With r²SCAN, we obtain for the Ca-Ga-Al compound CaGa3Al [I4mm, tetragonal] (at 2 GPa) a change in volume of -3.075 %.

With HSE06, we obtain for Cd2GeSiAs4 [I-4, tetragonal] (at 6 GPa) a change in volume of -7.488 %.

Calculations on ordered CaS0.75Se0.25 [P4/mmm, tetragonal] (at 0.5 GPa) with r²SCAN yield a change in volume of -0.814 %.

Calculations on aluminum tungsten oxide (Al6WO12) [R-3, rhombohedral] (at 2 GPa) with r²SCAN yield a change in volume of -0.812 %.

Calculations on calcium lead sulfide (Ca3PbS4) [P4/mmm, tetragonal] (at 8 GPa) with r²SCAN yield a change in volume of -10.09 %.

With r²SCAN, we obtain for scandium manganese gold carbide (Sc2MnAuC) [P4/mmm, tetragonal] (at 2 GPa) (remark: not the ground state) a change in volume of -1.575 %.

Calculations on CaAl2Si2-type BaCd2As2 (at 2 GPa) with r²SCAN yield a change in volume of -3.591 %.

With HSE06, we obtain for MgTlO6I [P312, trigonal] (at 8 GPa) a change in volume of -5.098 %.

With r²SCAN, we obtain for gallium aluminum arsenide (Ga2AlAs3) [I-4m2, tetragonal] (at 0.5 GPa) a change in volume of -0.663 %.

With HSE06+D3, we obtain for F [P63/m] (at 4 GPa) (remark: doubtful: two programs disagree under rVV10) a change in volume of -26.95 %.

Calculations on magnesium zinc oxide (Mg6ZnO7) [R-3m, rhombohedral] (at 4 GPa) with r²SCAN yield a change in volume of -2.180 %.

With PBEsol, we obtain for ordered In0.5Ga0.5P [P3m1, trigonal] (at 1 GPa) a change in volume of -1.315 %.

With r²SCAN, we obtain for the Ir-Rh-Pt compound IrRhPt10 [I4/mmm, tetragonal] (at 1.5 GPa) a change in volume of -0.532 %.

With r2SCAN+D3(BJ), we obtain for InGa3Te3S [P3m1, trigonal] (at 1.5 GPa) a change in volume of -4.839 %.

Calculations on tetragonal zirconia (at 15 GPa) with r²SCAN yield a change in volume of -6.553 %.

With r²SCAN, we obtain for SrHOI [P63mc] (at 3 GPa) a change in volume of -7.285 %.

Calculations on Mg3ZnSe4 [R-3m] (at 5 GPa) with r²SCAN yield a change in volume of -6.058 %.

Calculations on aluminum chloride [R-3, rhombohedral] (at 4.5 GPa) with HSE06+D3 yield a change in volume of -15.14 %.

Calculations on La2Ru2GeSi [P4mm] (at 8 GPa) with r²SCAN yield a change in volume of -8.522 %.

With r²SCAN, we obtain for strontium disulfide [I4/mcm, tetragonal] (at 4.5 GPa) a change in volume of -7.000 %.

With r²SCAN, we obtain for GeSi5C5Sn [P3m1, trigonal] (at 10 GPa) a change in volume of -5.178 %.

With HSE06, we obtain for bismuth aluminum fluoride (BiAlF6) [R-3, rhombohedral] (at 4 GPa) a change in volume of -17.64 %.

With r²SCAN, we obtain for copper aluminum tin oxide (CuAlSn2O6) [R3, rhombohedral] (at 4 GPa) a change in volume of -2.135 %.

With r²SCAN, we obtain for α-boron suboxide (at 4 GPa) a change in volume of -1.649 %.